Computed values

Formula	Space group	Case	Theory	Result
tetragonal TiSiO<sub>4</sub>	P4<sub>1</sub>22	-	DFT-r2SCAN	energy relative to the F-43m order 14.58 meV/atom
monoclinic SeS<sub>2</sub>	C2	P1 configuration, 33% heteroatomic pairs	HSEsol	theoretical band gap 2.12 eV
rhombohedral GeSi<sub>3</sub>C	R3m	+1.2% equibiaxial strain in (0001)	GFN1-xTB (tight binding)	density of states within about 0.2 eV of the Fermi level 0.077 states/eV per atom; energy relative to the unstrained cell 2.764 meV/atom; mean in-plane stress, positive in tension 1.996 GPa
tetragonal Co<sub>8</sub>SiN	P-42m	-	DFT-PBEsol	energy of formation 0.28 eV/atom